Computed values

formula & space group & method & result \\
\hline
C6H10CoN2O8 & C2/c & r²SCAN+U+rVV10 & average Bader volume of N 12.6 Å³; average Bader volume of H 2.5 Å³; average Bader volume of Co 9.4 Å³; average Bader volume of C 7.5 Å³; average Bader volume of O 17.2 Å³ \\
Ra(PF6)2 & P1 & hybrid DFT (HSE06) & calculated direct gap E_g^dir 9.80 eV; bandgap calculated with spin–orbit coupling (SOC) 9.81 eV; calculated smallest same-k valence-to-conduction gap with SOC 9.81 eV \\
Ba4RhO6 & R-3c & DFT (r2SCAN) & ⟨μ_spin(Rh)⟩ including induced moments 0.98 μ_B \\
ZrNbBi & I4/mmm & DFT (r2SCAN) & electronic density of states N(E_F) with SO coupling 0.53 per eV per atom \\
Rb3Ba2NpO6 & C2/m & r²SCAN+U & Np magnetic moment 1.88 μ_B \\
Ca2CeBr6 & C2/m & r²SCAN+rVV10 & average Bader volume of Ca 13.6 Å³; average Bader volume of Ce 25.3 Å³; average Bader volume of Br 40.6 Å³ \\
CrFe7 & I4/mmm & DFT (r2SCAN) & L* value 82; a* (CIELAB colour) 0.00; CIE b* 5; chroma C* 5 \\
YScAgAu & F-43m & DFT (r2SCAN) & calculated energy gap 0.0 eV \\